r2SCAN+rVV10 run on bare monoclinic HfO2(001), surface Hf atom (bonded to 4 O, and to 2 Cl of the adsorbate; 0.8 Å below the adsorbate-free surface's top heavy atom) beside intact adsorbed ZrCl4, coverage 0.95 per nm² (remark: the surface is metastable, as it has a lower form; partly dissociated, with a bond stretched by over 18%; a bond of the surface opens) finished: distance from Hf to its nearest bonded O neighbour = 1.91 angstrom, maximum Hf–O bond length = 2.17 angstrom, shortest Hf(surface)–Cl(adsorbate) bond length = 2.63 angstrom, longest Hf–Cl(ads) bond length = 2.78 angstrom